BeMgCd2TeSe3 [Cm, monoclinic]; HSE06 (remark: doubtful: it includes the strain energy of another functional's geometry); excess enthalpy over a mechanical mixture of P-42m BeMgCd2Te4 and P-42m BeMgCd2Se4 15.19 meV atom⁻¹